| crystal | symmetry | theory | result |
|---|---|---|---|
| LiSb2Te4 | R-3m | r2SCAN+D4 | E_exf per unit area 18.0 meV/Å²; non-dispersion part of the exfoliation energy 6.4 meV/Å² |
| Sc3IrO | Cmcm | r2SCAN+rVV10 | mass density 7.14 g cm⁻³; formation energy with respect to competing phases 32 meV atom⁻¹; cohesive energy of the solid 6.41 eV/atom; total DOS at the Fermi energy 0.67 per eV per atom |